DFT results

| formula | space group | expt. | theory | result |
|---|---|---|---|---|
| Pd3ZnB | Cc, no. 9 | - | DFT-r2SCAN | interband ε$_{2}$ at 0.5 eV 49; interband ε$_{2}$ at 0.75 eV 37; interband ε$_{2}$ at 1 eV 36; interband ε$_{2}$ at 1.25 eV 27; interband ε$_{2}$ at 1.5 eV 21; interband ε$_{2}$ at 2 eV 15 |
| cubic calcium magnesium nickel hydride (CaMgNiH$_{4}$) | P2$_{1}$3 | - | DFT-r2SCAN | average partial charge on calcium by Bader partitioning 1.49 e; average partial charge on magnesium by Bader partitioning 1.62 e; average partial charge on nickel by Bader partitioning -0.60 e; average partial charge on hydrogen by Bader partitioning -0.63 e |
| triclinic cesium gallium hydride (CsGaH$_{3}$) | P-1 | - | DFT-HSE06 | calculated min. direct gap 4.22 eV; calculated electronic band gap E$_{g}$ with SOC included 4.12 eV |
| YMn8Fe4 | Cm, no. 8 | - | DFT-r2SCAN | stiffness coefficient c$_{46}$ -1.1 GPa |
| orthorhombic cesium scandium americium selenide (CsScAmSe$_{5}$) | Cmcm | - | r2SCAN+rVV10 | mean Bader basin volume V$_{Bader}$ of Cs 35.5 Å^3; mean Bader basin volume V$_{Bader}$ of Sc 10.8 Å^3; mean Bader basin volume V$_{Bader}$ of Am 19.4 Å^3; mean Bader basin volume V$_{Bader}$ of Se 32.7 Å^3 |
| Na2LiAu3 | P63/mmc | - | DFT-r2SCAN | Au 5d partial density of states at the Fermi level per eV per Au atom 0.057 |
| triclinic C$_{8}$H$_{8}$DyNO$_{9}$ | P-1 | - | r2SCAN+rVV10 | mean atomic volume 10 Å³ per atom |
| SmFe4Al8 | I4/mmm, no. 139 | - | DFT-r2SCAN | average partial charge on samarium by Bader partitioning 1.33 e; average partial charge on iron by Bader partitioning -1.77 e; average partial charge on aluminum by Bader partitioning 0.72 e |
| Tl2Cr2TiSe6 | C2/m | - | r2SCAN+SOC | magnetocrystalline anisotropy coefficient 0.048 MJ/m³; MAE 0.041 meV per magnetic atom; spin magnetisation 0.26 T |
| Rb2GeI2Cl2 | I4/mmm | - | r2SCAN+rVV10 | 4p-projected electron count per Rb site in the occupied bands 6.0; centre of gravity of the occupied Rb 4p states with respect to the top of the valence band -10.68 eV; 4s-projected electron count per Ge site in the occupied bands 1.9; centre of gravity of the occupied Ge 4s states with respect to the top of the valence band -6.74 eV; 4p-projected electron count per Ge site in the occupied bands 1.7; 5p-projected electron count per I site in the occupied bands 5.5 |
| rhombohedral Ca-La-Ag-Al compound CaLa$_{2}$Ag$_{2}$Al$_{7}$ | R-3m | - | DFT-r2SCAN | hyperbolic bandwidth 0.00 eV; mean imaginary dielectric constant ε₂ due to interband transitions at wavelengths of 800 to 2500 nm 36 |
| triclinic Al$_{11}$O$_{15}$N | P1 | - | DFT-r2SCAN | incompressibility 220 GPa |
| CeRh6Si4 | P-6m2 | - | DFT-r2SCAN | 5d-projected electron count per Ce site in the occupied bands 2.4; occupied Ce 5d band centre relative to E$_{F}$ -3.18 eV; 4f-projected electron count per Ce site in the occupied bands 1.1; occupied Ce 4f band centre relative to E$_{F}$ -1.01 eV; 4d-projected electron count per Rh site in the occupied bands 8.4; occupied Rh 4d band centre relative to E$_{F}$ -3.14 eV |
| orthorhombic RaSbO$_{2}$I | Cmcm | - | DFT-HSE06 | calculated bandgap energy 3.4 eV |
| BaZnOS | Pca21 | - | DFT-r2SCAN | incompressibility 45 GPa |
| tetragonal Y-Hf-Al compound YHfAl | P4/nmm | - | DFT-r2SCAN | Drude plasma energy ħΩ_p 2.70 eV; rms Fermi velocity ⟨v_F²⟩^(1/2) 2.82 ×10⁵ m/s; ρλ 20.5 ×10⁻¹⁶ Ω m²; min. plasma freq. 2.38 eV; Drude plasma energy (maximum over directions) 2.85 eV; resistivity × MFP along the best axis 19.3 ×10⁻¹⁶ Ω m² |
| monoclinic Si | C2/m | Si (Fd-3m): hole mass = 0.49 m_e (300 K) | DFT-r2SCAN | hole effective mass at 19° from the c axis 0.20 m0; hole effective mass at 19° from the normal to the bc plane 0.28 m0; effective mass of holes in the b direction 0.57 m0 |
| monoclinic Sr-La-Pt compound SrLaPt$_{2}$ | P2$_{1}$/m | - | DFT-r2SCAN | rigidity modulus 26.1 GPa; elastic modulus (E) 69.5 GPa; Poisson coefficient 0.33; density ρ 9.87 g/cm^3; incompressibility K 69.4 GPa; universal elastic anisotropy index 0.44 |
| trigonal Sr-Cu-Al compound Sr$_{2}$Cu$_{7}$Al$_{12}$ | P-3 | - | DFT-r2SCAN | average partial charge on strontium by Bader partitioning 1.31 e; average partial charge on copper by Bader partitioning -2.33 e; average partial charge on aluminum by Bader partitioning 1.14 e |
| orthorhombic zirconium niobium arsenide (ZrNb$_{2}$As) | Cmcm | - | DFT-r2SCAN | interband ε$_{2}$ at 0.5 eV 35; interband ε$_{2}$ at 0.75 eV 35; interband ε$_{2}$ at 1 eV 33; interband ε$_{2}$ at 1.25 eV 30; interband ε$_{2}$ at 1.5 eV 27; interband ε$_{2}$ at 2 eV 22 |
| Ta2NbPd8 | C2/m | - | DFT-r2SCAN | volume-normalised absorption cross-section of a small spherical particle in water over 400–700 nm 9.4 μm²/μm³; volume-normalised absorption cross-section of a small spherical particle in water over 700–1350 nm 3.9 μm²/μm³ |
| rhombohedral Ba-Pt-Cu-Ga compound Ba$_{2}$PtCu$_{6}$Ga | R-3m | - | DFT-r2SCAN | stiffness coefficient c$_{11}$ 116 GPa; stiffness coefficient c$_{12}$ 63.0 GPa; stiffness coefficient c$_{13}$ 52.3 GPa; stiffness coefficient c$_{33}$ 106 GPa; stiffness coefficient c$_{44}$ 25.5 GPa; stiffness coefficient c$_{14}$ -18.4 GPa |
| O3-TiNaS$_{2}$ | - | - | DFT-r2SCAN | density of electronic states at ε$_{F}$ 0.26 per eV per atom |
| orthorhombic sodium thallium manganese chloride (NaTl$_{2}$MnCl$_{5}$) | Cmc2$_{1}$ | - | r2SCAN+U+rVV10 | main component V$_{zz}$ of the EFG tensor at Na -1.14 ×10²¹ V/m²; Na-site field-gradient asymmetry parameter 0.45; size of the Na NMR quadrupolar coupling C$_{Q}$ 2.86 MHz; frequency of the uppermost Na NQR line 1.48 MHz; main component V$_{zz}$ of the EFG tensor at Mn 1.86 ×10²¹ V/m²; Mn-site field-gradient asymmetry parameter 0.63 |
| orthorhombic cesium mercury tin sulfide (Cs$_{2}$HgSn$_{3}$S$_{8}$) | P2$_{1}$2$_{1}$2$_{1}$ | band gap = 2.72 eV (orthorhombic) | r2SCAN+SOC | E$_{g}$ (r2SCAN+SOC) 2.02 eV |
| tetragonal Mg-Cu-Au compound Mg$_{3}$CuAu$_{4}$ | P4/mmm | - | DFT-r2SCAN | mean atomic volume 17 Å³ per atom |
| orthorhombic calcium bismuth fluoride (CaBi$_{2}$F$_{11}$) | Ibam | - | DFT-r2SCAN | main component V$_{zz}$ of the EFG tensor at Ca 1.41 ×10²¹ V/m²; Ca-site field-gradient asymmetry parameter 0.22; size of the Ca NMR quadrupolar coupling C$_{Q}$ 1.39 MHz; frequency of the uppermost Ca NQR line 0.297 MHz; main component V$_{zz}$ of the EFG tensor at Bi 23.9 ×10²¹ V/m²; Bi-site field-gradient asymmetry parameter 0.20 |
| Cu3BrCl3 | P63/m | - | r2SCAN+U+rVV10 | 3d-projected electron count per Cu site in the occupied bands 9.7; occupied Cu 3d band centre relative to E$_{F}$ -1.98 eV; 4p-projected electron count per Br site in the occupied bands 5.5; occupied Br 4p band centre relative to E$_{F}$ -2.76 eV; 3p-projected electron count per Cl site in the occupied bands 5.6; occupied Cl 3p band centre relative to E$_{F}$ -3.55 eV |
| Y4S3 | R-3m | - | DFT-HSE06 | calculated bandgap energy 0.0 eV |
| monoclinic Pd-Ga-Al compound Pd$_{8}$Ga$_{2}$Al | C2/m | - | DFT-r2SCAN | interband ε$_{2}$ at 3 eV 10; interband ε$_{2}$ at 5 eV 5.9 |
| monoclinic VThO$_{4}$Br | C2/m | - | r2SCAN shifted to the HSE06 gap | refractive index extrapolated to infinite wavelength 2.07; electronic part of the relative permittivity (ε$_{el}$) 4.30; refractive index at a wavelength of 589 nm 2.15; zero-frequency electronic birefringence Δn(0) 0.204; double refraction for 589 nm light 0.232; Abbe coefficient 20 |
| Ca4PdAg3 | Pmm2 | - | DFT-r2SCAN | Drude plasma energy ħΩ_p 4.34 eV; rms Fermi velocity ⟨v_F²⟩^(1/2) 6.57 ×10⁵ m/s; ρλ 18.1 ×10⁻¹⁶ Ω m²; min. plasma freq. 3.56 eV; Drude plasma energy (maximum over directions) 5.30 eV; resistivity × MFP along the best axis 12.6 ×10⁻¹⁶ Ω m² |